Calculated properties

L12-ordered Fe3Pt, Sn dopant on a Fe site (SnFe), substituted fraction x = 1/24 | r2SCAN (remark: doubtful: the cells may differ in a second way, such as a distortion that only some of them made, so their differences needn't come from the stated change) | D(E) averaged from about 0.4 eV below to about 0.4 eV above EF 0.706 states/eV per atom | near-EF spin polarization -68.44 % | total spin magnetic moment of the cell 70.59 μ_B | largest local magnetic moment (spin contribution) 3.252 μ_B
HgP2 [P63/mmc, #194] | PBEsol | D(E) averaged from about 0.4 eV below to about 0.4 eV above EF 0.091 states/eV per atom
A15 Mo3Sn [Pm-3n], W substituting for Sn, 1 in 8 | optB88-vdW | D(E) averaged from about 0.4 eV below to about 0.4 eV above EF 0.670 states/eV per atom
Ga3AlN3As [Cm, #8], In dopant on an Al site (InAl) (site 1 of 2), substituted fraction x = 1/4 | LDA | D(E) averaged from about 0.4 eV below to about 0.4 eV above EF 0.048 states/eV per atom